According to r2SCAN molecular dynamics, the recoil ejection of H2O from the surface of hydroxylated monoclinic ZrO2(-111), with 2.3 terminal OH, 2.3 bridging OH and 2.3 H2O per nm² (kick along the outward normal to the group H2O as a whole, which has 1 O-Zr bond to the surface and whose O lies 0.23 Å below the highest atom, 1.33 nm² cell at 0 K, one trajectory after a recoil of 1.494 eV) (remark: may be off, as the trajectory didn't conserve energy well) has a maximum magnitude of the restoring force acting on the outgoing H2O of 0.97 eV/Å, a vertical displacement of H2O at maximum force of 0.50 angstrom, a polar angle of the H2O flight direction upon escape from the surface of 22 degrees, an E_trans,∥(H2O) on clearing the surface of 0.04 eV, a kinetic energy of the H2O group about its centre of mass as it comes free of 0.00 eV and an E_kin of the slab at the instant the ejected H2O clears the surface of 0.08 eV.
At the r2SCAN molecular dynamics level, the recoil ejection of H2O from the surface of HfO2(-111) in its monoclinic phase, terminated by 2.3 terminal and 2.3 bridging OH per square nanometre, with HF then added at 6.1 per square nanometre (kick along the outward normal to the group H2O as a whole, which has no covalent bonds to the surface and whose O is outermost, 1.31 nm² cell at 0 K, one trajectory after a recoil of 0.8847 eV) (remark: may be off, as the trajectory didn't conserve energy well) shows a maximum magnitude of the restoring force acting on the outgoing H2O of 0.50 eV/Å, a vertical displacement of H2O at maximum force of 0.69 angstrom, a polar angle of the H2O flight direction upon escape from the surface of 28 degrees, an E_trans,∥(H2O) on clearing the surface of 0.06 eV, a kinetic energy of the H2O group about its centre of mass as it comes free of 0.02 eV and an E_kin of the slab at the instant the ejected H2O clears the surface of 0.05 eV.